crystal; space group; method; absorption of a small sphere in water (400 to 700 nm) [μm²/μm³]; absorption of a small sphere in water (700 to 1350 nm) [μm²/μm³]
Sc₂AlGe₂; Immm, No. 71; r²SCAN; 13; 4.8
Zr3NiRhAuAl3; P-6; r²SCAN; 13; 3.7